rutile TiO2 (P42/mnm), Co at the Ti position (CoTi), charge +1, spin 1, about C1 symmetry, nucleus: O with 3 Ti at 1.94 to 1.98 Å, 2.83 Å from the atom with the most spin by PBEsol on HSE06 geometries (remark: this charge is never the stable one) → ¹⁷O hyperfine coupling (Axx + Ayy + Azz)/3 -0.54 MHz, anisotropic ¹⁷O hyperfine coupling constant b (A∥ = a + 2b) -1.08 MHz, e²qQ/h for ¹⁷O 1.10 MHz, spin density integrated over the atom's Voronoi cell 0.012 electrons